Within PBEsol, zinc-blende Si0.5Ge0.5 (under biaxial strain of +1.5% in the (001) plane) is found to have a strain energy of 4.242 meV/atom and a mean in-plane stress σ_∥ (positive = tensile) of 2.151 GPa.
CdHgSnTe4 (I-4, No. 82) was studied in GLLB-SC, where its electron effective mass m* equals 0.05 m₀.
Within Stillinger-Weber (force field), ordered Hg0.5Zn0.5Se (P6_3mc, No. 186) (P3m1 ordering, 50% unlike pairs) is found to have an atomic volume of 25 A^3/atom.
Pd2Ni2SiGe3 (Pm, No. 6) was studied in PBEsol, where its DOS near E_F (about ±0.2 eV) equals 0.306 states/eV per atom.